Simulation summary

B₆Nb₂W (R3̄m, No. 166); DFT-HSE06 (remark: doubtful: the cell and its end members may not have kept one structure); alloy formation enthalpy from the P6/mmm parent compounds NbB₂ and WB₂: -2.718 meV/atom